Calculated properties

When the Cu-H pair (Cu on Mo's site and interstitial H) in Mo [Im-3m] (108-site supercell) is calculated with r2SCAN, the distance between the copper and hydrogen atoms in the most energetically favorable arrangement found is 1.68 Å.